Relaxed structures from a DFT study of Re on Al's site in Al7BN8 (Cm)

They can include metastable forms and reference structures, such as a clean host or a free molecule. Learned potentials proposed many of the starting structures, and made any amorphous part.

A periodic cell (Al41B6N48Re), relaxed in DD-RSH-CAM with forces of up to 0.31 eV/Å left:
96
Lattice="9.7657 0 0.0055 4.8829 -9.1373 0.0027 -0.0177 0 -10.5579" pbc="T T T"
Al 4.86 -3.041 -10.55
Al 4.88 -9.104 -10.535
Al 5.016 -6.088 -10.53
N 12.882 -6.095 -10.521
N 8.01 -3.016 -10.533
Al 9.883 -3.037 -10.528
N 5.534 -7.61 -9.629
Re 7.668 -7.624 -9.622
N 10.28 -7.603 -9.631
Al 12.221 -7.572 -9.629
Al 2.48 -4.606 -9.64
N 10.365 -4.586 -9.627
N 5.473 -4.531 -9.627
Al 7.349 -4.487 -9.639
N 5.514 -1.562 -9.624
Al 2.464 -1.524 -9.634
Al 7.388 -1.542 -9.628
N 10.363 -1.486 -9.626
Al 4.97 -7.599 -7.862
Al 9.824 -4.557 -7.853
Al 4.952 -1.508 -7.854
Al 9.819 -7.619 -7.809
N 12.792 -7.483 -7.795
N 3.024 -4.7 -7.791
Al 4.943 -4.578 -7.85
N 7.903 -4.427 -7.789
N 7.919 -1.646 -7.785
Al 9.836 -1.529 -7.841
N 3.031 -1.401 -7.799
N 7.925 -7.775 -7.606
N 5.694 -9.136 -6.99
Al 12.263 -9.132 -6.971
N 5.533 -6.084 -6.983
N 10.583 -6.082 -7.002
B 12.212 -6.078 -6.986
Al 2.49 -3.047 -6.978
N 5.698 -3.041 -7.008
B 7.327 -3.036 -6.989
N 10.417 -3.046 -6.987
N 5.544 -0.003 -6.985
B 7.309 -9.123 -6.928
Al 7.366 -6.065 -6.941
N 12.735 -6.087 -5.393
N 7.852 -3.036 -5.399
N 2.965 -0.014 -5.364
Al 9.751 -9.136 -5.269
Al 4.866 -6.087 -5.271
N 3.123 -3.046 -5.255
Al 5.001 -3.039 -5.257
Al 9.751 -3.042 -5.272
Al 5 -9.132 -5.24
N 12.891 -9.129 -5.244
N 8.008 -6.074 -5.227
Al 9.886 -6.083 -5.244
Al 7.37 -7.575 -4.353
N 10.369 -7.634 -4.353
Al 12.249 -7.641 -4.361
N 5.479 -4.584 -4.355
Al 7.359 -4.582 -4.364
Al 2.484 -4.532 -4.364
Al 2.479 -1.567 -4.36
N 5.49 -1.496 -4.355
Al 7.37 -1.481 -4.365
N 5.488 -7.582 -4.35
N 10.372 -4.536 -4.349
N 10.364 -1.547 -4.344
Al 4.958 -7.616 -2.572
Al 9.833 -7.595 -2.572
Al 9.832 -4.576 -2.572
Al 4.942 -4.539 -2.578
Al 4.953 -1.532 -2.582
Al 9.836 -1.505 -2.565
N 12.805 -7.739 -2.515
N 7.917 -7.49 -2.514
N 7.907 -4.661 -2.537
N 3.028 -4.436 -2.515
N 3.032 -1.664 -2.524
N 7.922 -1.377 -2.516
N 10.616 -9.132 -1.757
N 5.541 -9.13 -1.703
B 12.231 -9.125 -1.744
N 5.69 -6.068 -1.745
N 10.425 -6.088 -1.706
Al 12.263 -6.09 -1.689
B 7.305 -6.014 -1.732
B 2.448 -3.052 -1.721
N 5.539 -3.034 -1.708
Al 7.379 -3.022 -1.695
N 10.588 -3.042 -1.726
Al 2.488 -0.011 -1.739
N 7.853 -5.938 -0.236
N 12.744 -9.117 -0.101
N 2.978 -3.056 -0.12
Al 9.727 -6.059 0.001
N 3.234 -0.109 -0.042
Al 5.105 -0.042 -0.006

A periodic cell (Al41B6N48Re, charge -1, net moment 3 μB), relaxed in DD-RSH-CAM with forces of up to 0.12 eV/Å left:
96
Lattice="9.7657 0 0.0055 4.8829 -9.1373 0.0027 -0.0177 0 -10.5579" pbc="T T T"
Al 4.884 -9.11 -10.539
Al 5.005 -6.068 -10.543
N 12.872 -6.092 -10.523
N 8.002 -3.052 -10.515
Al 4.871 -3.039 -10.544
Al 9.875 -3.03 -10.521
Al 5.013 -0.023 -10.547
N 5.487 -7.594 -9.617
N 10.267 -7.583 -9.623
Al 12.213 -7.57 -9.627
Al 2.482 -4.594 -9.638
Al 7.39 -4.604 -9.606
N 10.367 -4.574 -9.626
N 5.483 -4.533 -9.632
Al 7.38 -1.56 -9.628
Al 2.487 -1.471 -9.632
N 5.505 -1.546 -9.622
N 10.368 -1.48 -9.624
Re 7.549 -7.427 -9.503
Al 4.963 -4.579 -7.852
Al 9.797 -4.557 -7.853
Al 4.96 -7.6 -7.836
Al 9.812 -7.624 -7.794
N 12.785 -7.484 -7.788
N 3.031 -4.712 -7.789
N 7.922 -1.616 -7.789
Al 4.949 -1.511 -7.848
Al 9.836 -1.534 -7.84
N 3.036 -1.445 -7.783
N 7.897 -4.32 -7.736
N 7.926 -7.913 -7.539
Al 7.401 -6.092 -7.078
Al 12.263 -9.133 -6.962
N 5.543 -6.087 -6.987
N 10.585 -6.083 -7.001
B 12.215 -6.082 -6.991
Al 2.492 -3.067 -6.973
N 10.42 -3.052 -6.984
N 5.693 -3.031 -7.002
B 7.344 -3.022 -6.988
N 0.806 -0.019 -6.984
N 5.548 -0.008 -6.973
B 2.455 -0.049 -6.916
N 12.745 -6.093 -5.393
N 7.857 -3.012 -5.388
Al 4.883 -6.088 -5.28
N 8.004 -6.078 -5.295
Al 9.874 -6.085 -5.254
Al 5 -3.036 -5.255
Al 9.751 -3.043 -5.272
N 2.968 -0.059 -5.329
Al 4.866 -0.009 -5.261
N 12.891 -9.131 -5.233
N 3.122 -3.056 -5.245
Al 0.118 -0.007 -5.24
N 5.49 -7.588 -4.362
Al 7.375 -7.58 -4.401
N 10.372 -7.633 -4.358
Al 12.252 -7.64 -4.359
N 5.483 -4.583 -4.366
Al 7.365 -4.584 -4.417
Al 2.491 -4.543 -4.364
N 10.38 -4.542 -4.357
Al 2.477 -1.585 -4.331
N 10.36 -1.555 -4.331
N 5.492 -1.499 -4.338
Al 7.371 -1.482 -4.345
Al 4.961 -7.614 -2.583
Al 9.832 -7.592 -2.579
N 7.92 -7.485 -2.573
N 7.913 -4.647 -2.602
Al 9.831 -4.569 -2.586
Al 4.952 -4.539 -2.587
Al 4.949 -1.53 -2.564
Al 9.837 -1.501 -2.553
N 12.806 -7.737 -2.513
N 3.037 -4.437 -2.517
N 3.028 -1.666 -2.506
N 7.92 -1.377 -2.495
N 5.687 -6.07 -1.766
B 7.34 -6.035 -1.805
N 5.545 -9.12 -1.705
Al 7.386 -9.114 -1.702
N 10.606 -9.125 -1.736
B 12.227 -9.129 -1.719
N 10.435 -6.08 -1.722
Al 12.27 -6.085 -1.697
B 2.457 -3.036 -1.705
N 5.545 -3.037 -1.706
Al 7.386 -3.047 -1.687
N 10.587 -3.041 -1.72
N 7.876 -5.951 -0.38
N 12.747 -9.117 -0.098
N 2.984 -3.051 -0.114
Al 9.74 -6.038 -0.014
N 3.195 -0.07 -0.029

A periodic cell (Al41B6N48Re, charge -2, net moment 2 μB), relaxed in DD-RSH-CAM with forces of up to 0.13 eV/Å left:
96
Lattice="9.7657 0 0.0055 4.8829 -9.1373 0.0027 -0.0177 0 -10.5579" pbc="T T T"
Al 4.974 -0.035 -10.55
Al 4.908 -9.114 -10.538
Al 5.037 -6.097 -10.526
N 12.882 -6.11 -10.528
Al 4.874 -3.05 -10.546
N 7.993 -3.093 -10.502
Al 9.862 -3.05 -10.521
N 5.517 -7.62 -9.628
N 10.261 -7.597 -9.632
Al 12.218 -7.587 -9.632
Al 7.384 -4.705 -9.555
Al 2.498 -4.608 -9.643
N 10.389 -4.579 -9.629
N 5.466 -4.538 -9.634
N 5.504 -1.551 -9.627
Al 7.382 -1.584 -9.631
Al 2.479 -1.486 -9.648
N 10.362 -1.502 -9.63
Re 7.683 -7.369 -9.474
Al 4.995 -7.596 -7.865
Al 4.968 -4.581 -7.852
Al 9.773 -4.571 -7.865
Al 4.946 -1.512 -7.853
Al 9.813 -7.622 -7.79
N 12.794 -7.485 -7.793
N 3.036 -4.721 -7.79
N 7.926 -1.595 -7.791
N 3.036 -1.47 -7.796
Al 9.837 -1.54 -7.846
N 7.889 -4.252 -7.703
N 7.955 -7.954 -7.526
Al 7.397 -6.086 -7.187
Al 12.272 -9.125 -6.965
N 5.535 -6.087 -6.983
N 10.601 -6.086 -7.005
B 12.221 -6.088 -7.001
Al 2.49 -3.082 -6.982
N 10.419 -3.063 -6.99
N 5.685 -3.021 -6.998
B 7.35 -3.001 -6.982
N 0.811 -0.028 -6.989
N 5.559 -0.013 -6.974
B 2.464 -0.062 -6.924
N 12.75 -6.101 -5.39
N 7.857 -2.998 -5.375
Al 4.887 -6.095 -5.287
N 8.001 -6.082 -5.34
Al 9.867 -6.091 -5.27
N 3.12 -3.068 -5.251
Al 4.998 -3.039 -5.258
Al 9.749 -3.05 -5.28
N 2.971 -0.079 -5.33
Al 4.867 -0.016 -5.268
N 12.894 -9.135 -5.231
Al 0.122 -0.013 -5.249
N 5.495 -7.596 -4.369
Al 7.381 -7.583 -4.434
N 10.374 -7.638 -4.365
Al 12.254 -7.644 -4.361
Al 2.492 -4.555 -4.368
N 5.485 -4.588 -4.371
Al 7.368 -4.593 -4.446
N 10.382 -4.55 -4.367
Al 2.475 -1.598 -4.337
N 10.359 -1.564 -4.336
N 5.49 -1.503 -4.336
Al 7.371 -1.484 -4.337
Al 4.968 -7.624 -2.589
Al 9.832 -7.603 -2.585
N 7.923 -7.505 -2.603
N 7.917 -4.655 -2.631
Al 4.96 -4.554 -2.589
Al 9.832 -4.583 -2.595
Al 4.947 -1.541 -2.562
Al 9.833 -1.516 -2.556
N 12.812 -7.748 -2.519
N 3.043 -4.452 -2.525
N 3.026 -1.687 -2.521
N 7.918 -1.394 -2.489
N 5.694 -6.084 -1.77
B 7.357 -6.049 -1.82
N 5.541 -9.135 -1.72
Al 7.381 -9.129 -1.715
N 10.604 -9.136 -1.734
N 10.451 -6.092 -1.737
Al 12.283 -6.099 -1.7
Al 7.389 -3.078 -1.677
N 10.584 -3.056 -1.724
B 2.461 -3.049 -1.707
N 5.547 -3.049 -1.711
B 7.348 -0.01 -1.709
N 7.917 -5.956 -0.431
N 12.755 -9.135 -0.105
N 2.988 -3.07 -0.128
N 3.163 -0.114 -0.058
Al 9.751 -6.034 -0.023

A periodic cell (Al41B6N48Re, charge -3, net moment 1 μB), relaxed in DD-RSH-CAM with forces of up to 0.19 eV/Å left:
96
Lattice="9.7657 0 0.0055 4.8829 -9.1373 0.0027 -0.0177 0 -10.5579" pbc="T T T"
Al 4.911 -9.096 -10.526
Al 5.065 -6.106 -10.521
N 12.895 -6.098 -10.522
N 7.993 -3.061 -10.498
Al 4.873 -3.047 -10.538
Al 9.861 -3.043 -10.513
Al 4.988 -0.021 -10.54
N 5.52 -7.622 -9.629
N 10.303 -7.604 -9.628
Al 12.218 -7.572 -9.622
Al 7.392 -4.697 -9.562
Al 2.499 -4.601 -9.64
N 10.399 -4.567 -9.632
N 5.471 -4.535 -9.63
Al 7.38 -1.564 -9.626
Al 2.479 -1.465 -9.632
N 5.503 -1.549 -9.624
N 10.362 -1.494 -9.624
Re 7.839 -7.357 -9.47
Al 5.024 -7.6 -7.876
Al 4.973 -4.577 -7.85
Al 9.747 -4.601 -7.88
Al 4.935 -1.5 -7.852
Al 9.753 -7.606 -7.795
N 12.808 -7.471 -7.781
N 3.04 -4.718 -7.784
N 7.921 -1.578 -7.786
N 3.033 -1.482 -7.793
Al 9.831 -1.544 -7.841
N 7.87 -4.23 -7.698
N 7.939 -7.954 -7.426
Al 7.411 -6.098 -7.194
Al 12.263 -9.103 -6.967
N 5.543 -6.083 -6.985
N 10.611 -6.088 -6.996
B 12.22 -6.091 -7.004
Al 2.479 -3.085 -6.983
N 10.406 -3.075 -6.991
N 5.674 -3.009 -6.993
B 7.34 -2.985 -6.982
N 0.794 -0.035 -6.972
N 5.552 -0.003 -6.977
B 2.436 -0.029 -6.878
N 12.753 -6.095 -5.372
N 7.849 -2.981 -5.376
Al 4.886 -6.09 -5.292
N 7.997 -6.062 -5.326
Al 9.862 -6.085 -5.271
Al 9.741 -3.051 -5.28
Al 4.982 -3.027 -5.257
N 2.954 -0.085 -5.288
Al 4.849 -0.001 -5.276
N 12.88 -9.124 -5.224
N 3.104 -3.063 -5.242
Al 0.108 -0.008 -5.239
Al 7.357 -4.573 -4.454
N 5.49 -7.589 -4.367
Al 7.378 -7.57 -4.426
N 10.366 -7.631 -4.358
Al 12.245 -7.633 -4.352
Al 2.484 -4.554 -4.359
N 5.473 -4.576 -4.374
N 10.376 -4.547 -4.356
Al 2.461 -1.599 -4.316
N 10.345 -1.563 -4.328
N 5.478 -1.492 -4.334
Al 7.359 -1.474 -4.333
N 7.904 -4.617 -2.653
Al 4.961 -7.615 -2.586
Al 9.822 -7.591 -2.574
N 7.918 -7.491 -2.597
Al 9.817 -4.58 -2.58
Al 4.947 -4.543 -2.589
Al 4.939 -1.529 -2.557
N 12.806 -7.741 -2.513
N 3.035 -4.445 -2.519
N 3.018 -1.679 -2.504
Al 9.824 -1.509 -2.546
N 7.91 -1.381 -2.487
N 5.675 -6.07 -1.781
B 7.333 -5.998 -1.813
N 5.537 -9.126 -1.717
Al 7.378 -9.102 -1.697
N 10.599 -9.129 -1.733
B 12.228 -9.135 -1.699
N 10.441 -6.087 -1.721
Al 12.273 -6.091 -1.682
Al 7.385 -3.065 -1.671
B 2.456 -3.034 -1.693
N 5.54 -3.04 -1.707
N 10.577 -3.046 -1.718
N 7.893 -5.857 -0.465
N 12.756 -9.124 -0.106
N 2.988 -3.055 -0.124
Al 9.696 -6.031 0.002
N 3.175 -0.096 -0.045

A periodic cell (Al41B6N48Re, charge -4, net moment 2 μB), relaxed in DD-RSH-CAM with forces of up to 0.17 eV/Å left:
96
Lattice="9.7657 0 0.0055 4.8829 -9.1373 0.0027 -0.0177 0 -10.5579" pbc="T T T"
Al 9.934 -9.102 -10.507
Al 5.073 -6.104 -10.505
N 7.989 -3.109 -10.501
Al 9.86 -3.096 -10.515
Al 4.852 -3.039 -10.547
Al 9.736 -6.214 -10.415
N 10.729 -7.678 -9.654
Al 12.586 -7.609 -9.651
Al 2.49 -4.609 -9.651
Al 7.362 -1.594 -9.654
Al 2.498 -1.451 -9.654
N 4.99 -7.717 -9.624
N 10.394 -4.604 -9.627
N 5.448 -4.51 -9.625
N 5.492 -1.559 -9.63
N 10.38 -1.536 -9.637
Al 7.366 -4.707 -9.539
Re 7.63 -7.243 -9.437
Al 9.783 -7.572 -8.008
Al 4.954 -4.565 -7.851
Al 9.76 -4.593 -7.877
Al 4.938 -1.487 -7.86
Al 9.824 -1.533 -7.858
Al 4.995 -7.585 -7.82
N 3.034 -4.698 -7.791
N 7.914 -1.555 -7.805
N 3.027 -1.464 -7.797
N 12.827 -7.427 -7.672
N 7.883 -4.216 -7.692
N 7.891 -7.937 -7.514
Al 7.379 -6.07 -7.197
N 10.402 -9.105 -7.008
Al 12.233 -9.072 -6.978
N 5.52 -6.052 -6.952
N 10.596 -6.088 -7.011
B 12.211 -6.118 -6.999
Al 2.474 -3.076 -6.993
N 10.402 -3.06 -6.994
N 5.672 -3 -6.991
B 7.338 -2.986 -6.979
N 0.792 -0.036 -6.975
B 2.441 -0.036 -6.922
N 7.844 -2.99 -5.378
Al 9.733 -9.125 -5.303
Al 4.861 -6.083 -5.267
N 7.988 -6.073 -5.335
Al 9.857 -6.101 -5.295
N 12.735 -6.082 -5.335
Al 9.737 -3.056 -5.284
Al 4.974 -3.032 -5.258
N 2.958 -0.073 -5.323
N 12.864 -9.133 -5.228
N 3.096 -3.063 -5.25
Al 0.093 -0.014 -5.248
N 5.482 -7.597 -4.369
Al 7.372 -7.58 -4.435
N 10.362 -7.635 -4.363
N 5.471 -4.573 -4.358
Al 7.356 -4.589 -4.447
N 10.352 -4.556 -4.355
Al 2.462 -4.547 -4.353
N 5.463 -1.49 -4.35
Al 7.343 -1.485 -4.351
Al 12.241 -7.636 -4.345
Al 2.467 -1.586 -4.335
N 10.351 -1.567 -4.344
Al 4.958 -7.63 -2.581
Al 9.828 -7.612 -2.574
N 7.922 -7.516 -2.613
N 7.901 -4.658 -2.639
Al 4.932 -4.561 -2.576
Al 9.812 -4.621 -2.561
Al 4.934 -1.539 -2.562
Al 9.826 -1.537 -2.568
N 12.813 -7.746 -2.523
N 3.017 -4.442 -2.526
N 3.017 -1.685 -2.52
N 7.912 -1.44 -2.533
N 5.689 -6.09 -1.778
B 7.34 -6.029 -1.812
N 5.716 -0.021 -1.755
Al 7.405 -9.115 -1.69
N 10.418 -6.119 -1.689
Al 12.251 -6.105 -1.679
N 5.535 -3.054 -1.713
Al 7.381 -3.095 -1.676
N 10.569 -3.067 -1.726
B 2.45 -3.049 -1.701
B 7.34 -0.071 -1.699
N 0.677 -0.017 -1.743
N 7.872 -5.935 -0.439
N 7.894 -0.13 -0.228
N 2.975 -3.044 -0.137
N 12.951 -6.023 -0.019
N 3.218 -0.071 -0.04
Al 9.761 -0.076 -0.028

A periodic cell (Al41B6N48Re, net moment 2 μB), relaxed in DD-RSH-CAM with forces of up to 0.18 eV/Å left:
96
Lattice="9.7657 0 0.0055 4.8829 -9.1373 0.0027 -0.0177 0 -10.5579" pbc="T T T"
Al 4.867 -3.044 -10.552
Al 4.883 -9.109 -10.539
Al 5.014 -6.086 -10.536
N 12.88 -6.096 -10.521
N 8.007 -3.038 -10.53
Al 9.882 -3.032 -10.528
Al 7.371 -4.551 -9.654
Al 2.481 -1.472 -9.653
N 5.514 -7.609 -9.6
N 10.262 -7.594 -9.616
Al 12.218 -7.573 -9.63
Al 2.48 -4.597 -9.643
N 10.359 -4.587 -9.632
N 5.487 -4.54 -9.635
Al 7.378 -1.554 -9.636
N 5.498 -1.55 -9.63
N 10.371 -1.481 -9.629
Re 7.597 -7.58 -9.475
Al 4.949 -4.577 -7.857
Al 9.82 -4.552 -7.855
Al 4.948 -1.507 -7.854
Al 4.944 -7.595 -7.833
Al 9.861 -7.61 -7.783
N 12.778 -7.485 -7.79
N 3.027 -4.702 -7.795
N 7.902 -4.4 -7.781
N 7.92 -1.642 -7.794
Al 9.838 -1.529 -7.846
N 3.029 -1.399 -7.791
N 7.934 -7.804 -7.549
N 5.535 -6.081 -6.981
N 10.588 -6.071 -6.993
B 12.214 -6.072 -6.981
Al 7.371 -6.044 -6.951
Al 2.49 -3.05 -6.98
N 5.696 -3.039 -7.014
B 7.335 -3.039 -7.001
N 10.418 -3.045 -6.99
N 0.808 -0.004 -6.984
N 5.545 -0.007 -6.975
Al 7.38 -0.007 -6.968
B 2.427 -0.03 -6.906
N 12.739 -6.087 -5.395
N 7.854 -3.032 -5.404
N 2.963 -0.037 -5.351
Al 4.87 -6.083 -5.268
N 3.125 -3.05 -5.257
Al 5.003 -3.039 -5.26
Al 9.752 -3.041 -5.274
Al 4.867 -0.007 -5.262
N 12.891 -9.132 -5.242
N 8.01 -6.069 -5.238
Al 9.885 -6.079 -5.238
Al 0.115 -0.001 -5.236
N 5.487 -7.583 -4.358
Al 7.368 -7.577 -4.375
N 10.37 -7.634 -4.359
Al 12.25 -7.642 -4.363
N 5.483 -4.582 -4.358
Al 7.363 -4.578 -4.371
Al 2.489 -4.533 -4.364
N 10.378 -4.534 -4.351
Al 7.371 -1.485 -4.361
Al 2.476 -1.58 -4.348
N 10.362 -1.551 -4.339
N 5.491 -1.5 -4.35
Al 4.955 -7.616 -2.58
Al 9.833 -7.594 -2.58
N 7.918 -7.482 -2.556
N 7.915 -4.66 -2.553
Al 9.836 -4.57 -2.577
Al 4.949 -4.541 -2.58
Al 4.951 -1.532 -2.576
Al 9.836 -1.503 -2.561
N 12.804 -7.736 -2.518
N 3.033 -4.434 -2.515
N 3.03 -1.663 -2.52
N 7.922 -1.378 -2.512
N 10.615 -9.128 -1.753
N 5.69 -6.076 -1.754
B 7.329 -6.055 -1.775
N 5.539 -9.123 -1.707
Al 7.374 -9.122 -1.74
B 12.229 -9.127 -1.739
N 10.431 -6.086 -1.714
Al 12.269 -6.087 -1.696
B 2.454 -3.04 -1.719
N 5.544 -3.036 -1.708
Al 7.383 -3.033 -1.698
N 10.59 -3.04 -1.724
N 7.859 -6.018 -0.298
N 12.745 -9.117 -0.101
N 2.982 -3.041 -0.115
N 3.207 -0.04 -0.075
Al 9.739 -6.059 -0.012
Al 5.064 -0.027 -0.011

A periodic cell (Al41B6N48Re, charge -2, net moment 4 μB), relaxed in DD-RSH-CAM with forces of up to 0.12 eV/Å left:
96
Lattice="9.7657 0 0.0055 4.8829 -9.1373 0.0027 -0.0177 0 -10.5579" pbc="T T T"
Al 5.003 -6.086 -10.551
Al 9.718 -6.125 -10.509
N 12.887 -6.071 -10.547
Al 4.875 -3.053 -10.549
N 8.007 -3.073 -10.517
Al 9.88 -3.059 -10.524
Al 5.048 -0.009 -10.537
N 5.308 -7.647 -9.633
N 10.485 -7.632 -9.645
Al 12.345 -7.595 -9.643
Al 2.479 -4.605 -9.646
Al 7.409 -4.634 -9.593
N 10.371 -4.595 -9.63
N 5.491 -4.547 -9.639
N 5.505 -1.565 -9.63
Al 7.379 -1.579 -9.64
Al 2.504 -1.459 -9.642
N 10.384 -1.506 -9.634
Re 7.49 -7.345 -9.468
Al 9.796 -7.614 -7.889
Al 4.971 -4.585 -7.86
Al 9.788 -4.577 -7.863
Al 4.951 -1.51 -7.855
Al 9.839 -1.542 -7.852
Al 4.955 -7.61 -7.835
N 12.801 -7.473 -7.755
N 3.039 -4.716 -7.796
N 7.924 -1.6 -7.798
N 3.038 -1.456 -7.789
N 7.892 -4.282 -7.72
N 7.925 -7.931 -7.525
Al 7.418 -6.088 -7.109
N 10.423 -9.136 -6.99
Al 12.254 -9.119 -6.971
N 5.551 -6.091 -6.991
N 10.589 -6.094 -7.012
B 12.215 -6.103 -7.002
Al 2.492 -3.078 -6.983
N 10.42 -3.063 -6.991
N 5.689 -3.028 -7.004
B 7.348 -3.013 -6.989
N 0.805 -0.033 -6.985
B 2.455 -0.053 -6.92
N 12.749 -6.097 -5.384
N 7.859 -3.008 -5.386
Al 4.885 -6.095 -5.289
N 8.006 -6.082 -5.308
Al 9.877 -6.099 -5.272
Al 9.754 -3.055 -5.278
Al 4.997 -3.04 -5.262
N 2.97 -0.07 -5.327
Al 4.865 -0.006 -5.283
N 3.119 -3.064 -5.248
Al 0.116 -0.018 -5.247
N 8.005 -0.001 -5.239
N 5.492 -7.598 -4.37
Al 7.379 -7.587 -4.414
N 10.375 -7.641 -4.363
Al 12.255 -7.646 -4.359
Al 2.488 -4.553 -4.365
N 5.486 -4.588 -4.374
Al 7.369 -4.589 -4.43
N 10.377 -4.555 -4.359
Al 2.481 -1.591 -4.331
N 10.365 -1.566 -4.338
N 5.487 -1.502 -4.347
Al 7.368 -1.488 -4.349
Al 4.966 -7.629 -2.587
Al 9.837 -7.604 -2.58
N 7.924 -7.496 -2.587
N 7.915 -4.656 -2.62
Al 4.951 -4.554 -2.594
Al 9.83 -4.596 -2.577
Al 4.952 -1.54 -2.568
Al 9.843 -1.52 -2.561
N 12.813 -7.748 -2.519
N 3.036 -4.447 -2.525
N 3.032 -1.673 -2.505
N 7.925 -1.403 -2.511
N 5.689 -6.084 -1.778
B 7.345 -6.044 -1.814
N 5.727 -0.009 -1.752
Al 7.404 -9.112 -1.687
N 10.428 -6.102 -1.708
Al 12.261 -6.098 -1.697
N 5.548 -3.052 -1.715
Al 7.391 -3.07 -1.69
N 10.59 -3.056 -1.726
B 2.461 -3.043 -1.705
N 0.678 -0.002 -1.722
B 7.35 -0.023 -1.718
N 7.881 -5.947 -0.408
N 2.989 -3.052 -0.122
N 7.881 -0.039 -0.15
Al 0.008 -0.016 -0.006
N 3.218 -0.037 -0.011

A periodic cell (Al41B6N48Re, charge -4), relaxed in DD-RSH-CAM with forces of up to 0.15 eV/Å left:
96
Lattice="9.7657 0 0.0055 4.8829 -9.1373 0.0027 -0.0177 0 -10.5579" pbc="T T T"
Al 4.925 -9.083 -10.519
Al 9.846 -9.129 -10.52
Al 5.084 -6.099 -10.527
N 12.907 -6.095 -10.525
Al 4.873 -3.036 -10.538
N 8 -3.046 -10.501
Al 9.865 -3.037 -10.51
N 5.533 -7.607 -9.623
N 10.329 -7.588 -9.622
Al 12.222 -7.563 -9.616
Al 7.402 -4.726 -9.578
Al 2.508 -4.599 -9.641
N 10.417 -4.555 -9.644
N 5.467 -4.524 -9.637
Al 7.378 -1.555 -9.627
N 5.501 -1.535 -9.625
N 10.365 -1.486 -9.621
Al 2.485 -1.447 -9.624
Re 7.903 -7.239 -9.411
Al 5.046 -7.61 -7.87
Al 9.704 -4.657 -7.91
Al 4.992 -4.581 -7.852
Al 4.927 -1.498 -7.853
Al 9.723 -7.603 -7.787
N 12.821 -7.475 -7.775
N 3.052 -4.732 -7.782
N 7.916 -1.571 -7.791
Al 9.824 -1.563 -7.841
N 3.031 -1.513 -7.789
N 7.847 -4.213 -7.695
N 7.93 -8.001 -7.35
Al 7.422 -6.134 -7.206
Al 12.263 -9.102 -6.969
N 5.544 -6.088 -6.977
N 10.632 -6.1 -6.986
B 12.225 -6.101 -7.007
Al 2.469 -3.11 -6.988
N 10.395 -3.104 -7.002
N 5.665 -3.002 -6.991
B 7.332 -2.981 -6.989
N 0.783 -0.063 -6.962
N 5.552 -0.006 -6.975
B 2.436 -0.062 -6.852
N 12.76 -6.102 -5.359
N 7.845 -2.972 -5.382
Al 4.886 -6.094 -5.29
N 8.005 -6.059 -5.323
Al 9.868 -6.089 -5.273
Al 9.736 -3.063 -5.29
Al 4.971 -3.025 -5.26
N 2.948 -0.115 -5.253
Al 4.839 -0.005 -5.278
N 12.875 -9.127 -5.22
N 3.094 -3.073 -5.24
Al 0.102 -0.019 -5.237
Al 7.354 -4.564 -4.478
N 5.491 -7.598 -4.372
Al 7.382 -7.581 -4.443
N 10.365 -7.637 -4.357
Al 2.485 -4.564 -4.356
N 5.471 -4.573 -4.382
N 10.381 -4.55 -4.357
Al 12.242 -7.636 -4.35
Al 2.451 -1.617 -4.298
N 10.335 -1.575 -4.324
N 5.475 -1.495 -4.328
Al 7.356 -1.477 -4.329
N 7.902 -4.59 -2.694
Al 4.958 -7.613 -2.592
Al 9.817 -7.588 -2.572
N 7.917 -7.491 -2.617
Al 9.81 -4.578 -2.583
Al 4.945 -4.54 -2.595
N 12.805 -7.741 -2.515
N 3.036 -4.444 -2.52
N 3.014 -1.685 -2.497
Al 4.935 -1.523 -2.548
Al 9.819 -1.508 -2.541
N 7.906 -1.376 -2.483
B 7.341 -5.988 -1.851
N 5.666 -6.068 -1.803
N 5.537 -9.121 -1.719
Al 7.382 -9.083 -1.687
N 10.595 -9.123 -1.724
B 12.226 -9.131 -1.691
N 10.446 -6.084 -1.73
Al 12.277 -6.089 -1.68
Al 7.386 -3.072 -1.669
B 2.458 -3.025 -1.685
N 5.54 -3.039 -1.709
N 10.575 -3.043 -1.718
N 7.894 -5.807 -0.54
N 12.764 -9.116 -0.107
N 2.991 -3.05 -0.126
Al 9.679 -6.018 -0.005
N 3.167 -0.093 -0.045
